| Formula | System | Theory | Remark | Result |
|---|---|---|---|---|
| bare Mo(110) | reaction InMe3 → InCH3* + CH3* + CH3* (in which further bonds part too; InMe3 = trimethylindium), 1.12 nm² cell | RPBE//r2SCAN+rVV10 | not checked against measurements; other bonds change too | reaction energy to the adsorbed products, relative to the separated reactants -2.52 eV |
| elementary step RuH(PF2)(PF3)2* + * → RuH(PF3)2* + PF2* on Ru(0001) | - | optB88-vdW//rev-vdW-DF2 | this method puts whole depositions too far uphill; a bond is so stretched that an adsorbate may be little more than its pieces; a ligand is bound by another atom than usual | Δ_rE for separately adsorbed species 0.43 eV |
| Si(100)-(2×1) slab fully H-capped at the dimers, one H per dimer atom | etch step F2(g) → F (on a further Si and a further Si) + F (on its neighbour Si), with the surface's Si-Si parted (the first reaction of F2 near the Si-Si back bond of (*Si)2(*SiH)SiF), surface area of 1.18 nm² per cell | r2SCAN+rVV10 | not checked against measurements | ΔE from the separated reactants to the product -5.65 eV |
| GaAs(110), with one OH on each top Ga and one H on each top As | etch step *Ga + *AsH2 + HF(g) → *Ga-F + AsH3(g) (HF turning AsH2 into AsH3; once the site has reacted with 1 HF), 1.35 nm² cell | RPBE//r2SCAN+rVV10 | not checked against measurements; a surface atom is also pulled from its site; the surface is metastable, as it has a lower form | ΔE_rxn (separated reactants → separated products) -0.54 eV; E(adsorbed products) − E(separated reactants) 0.54 eV |
| monolayer WSe2 | etch step F2(g) → 2 F (together on 1 Se) (F2 breaking its F-F bond), surface area of 1.51 nm² per cell | rev-vdW-DF2//r2SCAN+rVV10 | not checked against measurements | ΔE from the separated reactants to the product -1.98 eV |
| amorphous HfO2 surface with an OH density of 6.7 nm⁻² | reaction OH* + PhSH → SPh* + H2O (PhSH = benzenethiol), A = 1.19 nm² per cell | ωB97M-V//r2SCAN+rVV10 | not checked against measurements; one patch of a glass that a learned potential made | reaction energy to the adsorbed products, relative to the separated reactants -0.99 eV; ΔE_rxn (separated reactants → separated products) 0.77 eV; overall energy change from isolated reactants to isolated products (with annealing of the surface) 0.55 eV; gaseous product desorption energy 1.76 eV |
| elementary step *PO → *O + *P on the Si-terminated (111) surface of NiSi2 | - | RPBE//rev-vdW-DF2 | not checked against measurements | Δ_rE for separately adsorbed species 0.01 eV |
| reaction AlH2(Me-amd)* → AlH(Me-amd)* + H* on Al/Ir-terminated IrAl(110) | Me-amd: N,N'-dimethylacetamidinate | optB88-vdW//rev-vdW-DF2 | this method puts whole depositions too far uphill; a bond is so stretched that an adsorbate may be little more than its pieces | Δ_rE for separately adsorbed species -0.16 eV |